Simulation summary

| formula | space group | theory | elastic Debye temperature [K] |
|---|---|---|---|
| ordered CdSn₀.₅Si₀.₅P₂ | Ama2, #40 | PET-MAD-S 1.6 (machine-learned potential) | 308.0 |
| Sr₃AsSb | Pmmn, #59 | PBEsol+D3 | 221.2 |
| NaZn₂AlSeS₃ | Cm, #8 | PBEsol | 286.8 |
| Ta₄NiPt | I422, #97 | PET-OMat-S (machine-learned potential) | 303.6 |
| NaAg4Cl5 | I4/mmm | PBEsol | 167.2 |
| WCoGe | Pnma | MACE-MPA-0 (machine-learned potential) | 332.2 |
| InAl₂PSb₂ | Imm2, #44 | r2SCAN | 301.1 |
| Ca₃Zn₁₁ | Immm, #71 | r2SCAN | 304.2 |